We ran GGA-PBEsol on a B substitutional on N (B(N)) (next to 3 Nb and 3 Zr) in Hf1 N4 Nb1 Zr2 (space group P-6m2, no. 187) (1 of 16 replaced) and found that its energy of substitution is 2.19 eV.
We ran PET-OMat-S+D3(BJ) (machine-learned potential) on a sheet of PTeAsSe2 (space group Cm) (1 layer) and found that its energy of cleavage is 0.52 J/m^2.